Formula & System & Method & Remark & Result \\
\hline
cubic SrTiO3 (Pm-3m) with Y on 12.5% of the Sr sites (2.1×10²¹ cm⁻³) & periodic array of neutral dopants, at the undoped r2SCAN lattice, no spin-orbit coupling & HSE06 on r2SCAN geometries & this method missed its lab check; forms that distort the whole host were lower & E_F − E_V 3.723 eV; optical effective mass of electrons m*_opt 0.736 m₀; unscreened plasma frequency 1.98 eV \\
InAlP2 (P-4m2) with 6.25% of the P sites occupied by Te (1.4×10²¹ cm⁻³) & ordered alloy, periodic array of neutral dopants, at the undoped r2SCAN lattice, no spin-orbit coupling & r2SCAN & the same calculation in HSE06 missed its lab check; the sampled k-points may miss some valleys & E_F − E_V 2.241 eV; optical effective mass of electrons m*_opt 0.436 m₀; unscreened plasma frequency 2.08 eV \\
Cl-substituted α-Ga2O3 (R-3c) ([Cl] = 2.6×10²¹ cm⁻³, 4.17% of O sites) & periodic array of neutral dopants, at the undoped r2SCAN lattice, no spin-orbit coupling & TASK on r2SCAN geometries & the same calculation in HSE06 missed its lab check & E_F − E_V 6.263 eV; optical effective mass of electrons m*_opt 0.562 m₀; unscreened plasma frequency 2.52 eV \\
InGaZnO4 (R3m) with Ti on 4% of the In sites (4.9×10²⁰ cm⁻³) & crystal with Ga and Zn in separate layers, periodic array of neutral dopants, at the undoped r2SCAN lattice, no spin-orbit coupling & TASK on r2SCAN geometries & the same calculation in HSE06 missed its lab check; the band is ill-defined, so it's taken as rigid; dopant states pin the Fermi level, so the carrier count is an estimate & E_F − E_V 3.319 eV; blue shift of the absorption edge 0.654 eV \\
Sb-site-doped GaSb (F-43m) with 5.5×10²⁰ Se atoms per cm³ (3.12% of that sublattice) & periodic array of neutral dopants, at the undoped r2SCAN+rVV10 lattice, no spin-orbit coupling & TASK on r2SCAN geometries & the same calculation in HSE06 missed its lab check; the Fermi level is uncertain; the sampled k-points may miss some valleys & E_F − E_V 1.302 eV; blue shift of the absorption edge 0.470 eV \\
heavily H-doped In2O3 (Ia-3) with 1.04% substitution on the O sublattice (4.8×10²⁰ cm⁻³) & periodic array of neutral dopants, at the undoped r2SCAN lattice, no spin-orbit coupling & r2SCAN & the same calculation in HSE06 missed its lab check & E_F − E_V 2.534 eV; blue shift of the absorption edge 0.897 eV; optical effective mass of electrons m*_opt 0.348 m₀; unscreened plasma frequency 1.38 eV \\
InN (P63mc) with Si on 6.25% of the In sites (2.0×10²¹ cm⁻³) & periodic array of neutral dopants, at the undoped r2SCAN lattice, no spin-orbit coupling & r2SCAN & the same calculation in HSE06 missed its lab check & E_F − E_V 1.941 eV; blue shift of the absorption edge 2.140 eV; optical effective mass of electrons m*_opt 0.623 m₀; unscreened plasma frequency 2.11 eV \\
rutile GeO2 (P42/mnm) with Cl on 2.08% of the O sites (1.5×10²¹ cm⁻³) & periodic array of neutral dopants, at the undoped r2SCAN lattice, no spin-orbit coupling & r2SCAN & the same calculation in HSE06 missed its lab check & E_F − E_V 3.700 eV; blue shift of the absorption edge 1.483 eV; optical effective mass of electrons m*_opt 0.495 m₀; unscreened plasma frequency 2.04 eV \\
InN (hexagonal, P63mc) with 6.25% C occupancy on the In site (2.0×10²¹ cm⁻³) & periodic array of neutral dopants, at the undoped r2SCAN lattice, site symmetry m, no spin-orbit coupling & TASK on r2SCAN geometries & the same calculation in HSE06 missed its lab check; the host is distorted throughout the cell; the Fermi level is uncertain & E_F − E_V 2.190 eV; blue shift of the absorption edge 1.879 eV \\
Al_Zn-doped Zn2SnO4 (P4122) at 3.12% Zn-site occupancy, 7.7×10²⁰ cm⁻³ & periodic array of neutral dopants, site beside 6 O, at the undoped r2SCAN lattice, no spin-orbit coupling & TASK on r2SCAN geometries & the same calculation in HSE06 missed its lab check & E_F − E_V 3.725 eV; blue shift of the absorption edge 0.824 eV; optical effective mass of electrons m*_opt 0.420 m₀; unscreened plasma frequency 1.59 eV \\
InGaZnO4 in the R3m structure with 11.1% Te occupancy of the In positions (dopant density 1.4×10²¹ cm⁻³) & crystal with Ga and Zn in separate layers, periodic array of neutral dopants, at the undoped r2SCAN lattice, site symmetry m, no spin-orbit coupling & HSE06 on r2SCAN geometries & this method missed its lab check; another form is close in energy, and other methods may prefer it & E_F − E_V 4.224 eV; blue shift of the absorption edge 1.242 eV; optical effective mass of electrons m*_opt 0.489 m₀; unscreened plasma frequency 1.96 eV \\
Sb-site-doped InSb (F-43m) with 4.5×10²⁰ Te atoms per cm³ (3.12% of that sublattice) & periodic array of neutral dopants, at the undoped r2SCAN+rVV10 lattice, no spin-orbit coupling & HSE06 on r2SCAN geometries & this method missed its lab check; the sampled k-points may miss some valleys & E_F − E_V 1.285 eV; blue shift of the absorption edge 1.035 eV; optical effective mass of electrons m*_opt 0.180 m₀; unscreened plasma frequency 1.86 eV \\
GaP (F-43m) at 6.25% Ge occupancy of the Ga site (1.5×10²¹ Ge atoms per cm³) & periodic array of neutral dopants, at the undoped r2SCAN lattice, no spin-orbit coupling & r2SCAN & the same calculation in HSE06 missed its lab check; the sampled k-points may miss some valleys & E_F − E_V 1.927 eV \\
rhombohedral (R3m) InGaZnO4 in which 4% of the Ga is replaced by Si ([Si] = 4.9×10²⁰ cm⁻³) & crystal with Ga and Zn in separate layers, periodic array of neutral dopants, at the undoped r2SCAN lattice, no spin-orbit coupling & LAK on r2SCAN geometries & the same calculation in HSE06 missed its lab check & E_F − E_V 2.736 eV; blue shift of the absorption edge 0.760 eV; optical effective mass of electrons m*_opt 0.359 m₀; unscreened plasma frequency 1.37 eV \\
InAlP2, P-4m2 phase, with 3.12% of P replaced by S (6.8 × 10^20 cm^-3) & ordered alloy, periodic array of neutral dopants, at the undoped r2SCAN lattice, no spin-orbit coupling & HSE06 on r2SCAN geometries & this method missed its lab check; the sampled k-points may miss some valleys & E_F − E_V 2.539 eV; optical effective mass of electrons m*_opt 0.419 m₀; unscreened plasma frequency 1.50 eV \\
molybdenum-doped P6₃mc ZnO with 1.39% substitution on the zinc sublattice (5.9×10²⁰ dopant atoms/cm³) & periodic array of neutral dopants, at the undoped r2SCAN lattice, site symmetry 3m, no spin-orbit coupling & TASK on r2SCAN geometries & the same calculation in HSE06 missed its lab check; the Fermi level is uncertain & E_F − E_V 3.143 eV; blue shift of the absorption edge 1.216 eV \\
Si3Ge (P-4m2) with As on 1.04% of the Si sites (3.8×10²⁰ cm⁻³) & ordered alloy, periodic array of neutral dopants, site beside 2 Si and 2 Ge, at the undoped r2SCAN lattice, site symmetry mm2, no spin-orbit coupling & TASK on r2SCAN geometries & the same calculation in HSE06 missed its lab check; another form is close in energy, and other methods may prefer it; the sampled k-points may miss some valleys & E_F − E_V 1.079 eV; optical effective mass of electrons m*_opt 0.441 m₀; unscreened plasma frequency 1.08 eV \\
CdTe (F-43m) with Al on 1.56% of the Cd sites (2.3×10²⁰ cm⁻³) & periodic array of neutral dopants, at the undoped r2SCAN+rVV10 lattice, no spin-orbit coupling & TASK on r2SCAN geometries & the same calculation in HSE06 missed its lab check & E_F − E_V 2.607 eV; blue shift of the absorption edge 0.696 eV; optical effective mass of electrons m*_opt 0.299 m₀; unscreened plasma frequency 1.02 eV \\
α-Ga2O3 in space group R-3c with Ta on 1.56% of its Ga sites, N(Ta) = 6.5×10²⁰ cm⁻³ & periodic array of neutral dopants, at the undoped r2SCAN lattice, site symmetry 1, no spin-orbit coupling & TASK on r2SCAN geometries & the same calculation in HSE06 missed its lab check; another form is close in energy, and other methods may prefer it; the band is ill-defined, so it's taken as rigid; dopant states pin the Fermi level, so the carrier count is an estimate & E_F − E_V 5.357 eV \\
heavily Mo-doped In2O3 (Ia-3) with 3.12% substitution on the In sublattice (9.5×10²⁰ cm⁻³) & periodic array of neutral dopants, site beside 6 O, at the undoped r2SCAN lattice, site symmetry -3, no spin-orbit coupling & LAK on r2SCAN geometries & the same calculation in HSE06 missed its lab check; another form is close in energy, and other methods may prefer it; dopant states pin the Fermi level, so the carrier count is an estimate & E_F − E_V 2.357 eV; blue shift of the absorption edge 0.436 eV \\
F-doped anatase TiO2 (I41/amd) with 0.781% of the O sites substituted (4.6×10²⁰ cm⁻³) & periodic array of neutral dopants, at the undoped r2SCAN lattice, no spin-orbit coupling & LAK on r2SCAN geometries & the same calculation in HSE06 missed its lab check & E_F − E_V 2.979 eV; optical effective mass of electrons m*_opt 0.821 m₀; unscreened plasma frequency 0.876 eV \\
Zn2SnO4 (P4122), with 6.25% of Zn replaced by Ce (1.5 × 10^21 cm^-3) & periodic array of neutral dopants, site beside 4 O, at the undoped r2SCAN lattice, site symmetry 2, no spin-orbit coupling & HSE06 on r2SCAN geometries & this method missed its lab check & E_F − E_V 4.604 eV; blue shift of the absorption edge 1.375 eV; optical effective mass of electrons m*_opt 0.445 m₀; unscreened plasma frequency 2.19 eV \\
Cd-site-doped CdTe (F-43m) with 4.5×10²⁰ Al atoms per cm³ (3.12% of that sublattice) & periodic array of neutral dopants, at the undoped r2SCAN+rVV10 lattice, no spin-orbit coupling & HSE06 on r2SCAN geometries & this method missed its lab check; the sampled k-points may miss some valleys & E_F − E_V 2.514 eV; blue shift of the absorption edge 1.077 eV; optical effective mass of electrons m*_opt 0.347 m₀; unscreened plasma frequency 1.34 eV \\
InSb (F-43m) with Se on 3.12% of the Sb sites (4.5×10²⁰ cm⁻³) & periodic array of neutral dopants, at the undoped r2SCAN+rVV10 lattice, no spin-orbit coupling & r2SCAN & the same calculation in HSE06 missed its lab check; the Fermi level is uncertain; the doped cell's gap is inverted; the sampled k-points may miss some valleys & E_F − E_V 1.032 eV; blue shift of the absorption edge 0.999 eV \\